crystal, space group, functional, magnetic moment [Bohr magnetons per atom]
CuRaTeF, P4/nmm, GGA-PBEsol, 0.00
Pb2In2Ba, I4/mmm, r²SCAN, 0.00
CuLa2CsTeSe3, Cmcm, r²SCAN, 0.00
MgLiGe, F-43m, GGA-PBEsol, 0.00